DFT (r2SCAN) run on N on O's site in amorphous In-Ga-Zn oxide (In:Ga:Zn = 2:3:1), charge +1, as N bonded to an O, with O bonded to In at 2.08 Å, and N bonded to Ga at 1.86 Å, Ga at 1.87 Å, In at 2.20 Å (remark: a learned potential made the glass; the holes would rather be in the valence band) finished: O-N bond length = 1.612 Å, highest harmonic wavenumber of the defect's atoms, with the host held = 805 cm-1, Bader charge of that O = -0.82 e, Bader charge of that N = -1.04 e
DFT (r2SCAN) run on substitutional N at the O site in low-density amorphous InGaZnO₄ (ρ = 4.75 g/cm³), charge +1, as N bonded to an O, with O bonded to Ga at 1.87 Å, In at 2.20 Å, and N bonded to Ga at 1.96 Å, Zn at 1.98 Å, In at 2.31 Å (remark: a learned potential made the glass) finished: O-N bond length = 1.506 Å, highest harmonic wavenumber of the defect's atoms, with the host held = 823 cm-1, Bader charge of that O = -0.93 e, Bader charge of that N = -0.87 e
DFT (r2SCAN) run on O-site N dopant in a-In₂O₃, charge +1, as N bonded to an O, with O bonded to In at 2.12 Å, In at 2.31 Å, In at 2.46 Å, and N bonded to In at 2.18 Å, In at 2.21 Å, In at 2.31 Å (remark: a learned potential made the glass) finished: O-N bond length = 1.525 Å, highest harmonic wavenumber of the defect's atoms, with the host held = 764 cm-1, Bader charge of that O = -0.90 e, Bader charge of that N = -0.85 e